When ordered Hg0.25Mg0.75S0.75Se0.25 (P3m1) (at the lattice parameters of HgCd3S3Se) is calculated with DFT-r2SCAN, the elastic constant C33 is 74.92 GPa, the elastic constant C44 is 17.61 GPa, the Poisson's ratio (Hill average) is 0.279, the longitudinal speed of sound in a polycrystal is 4.308 km/s, the transverse speed of sound in a polycrystal is 2.384 km/s and the elastic Debye temperature is 265.3 K.